- YAlN2 (R-3m): rev-vdW-DF2 hole conductivity effective mass (directional harmonic mean) 0.444 m₀, Voigt–Reuss–Hill shear modulus 87.91 GPa, Hill Young's modulus E_H 227.8 GPa, elastic stiffness constant C11 327.6 GPa, elastic stiffness constant C12 132.9 GPa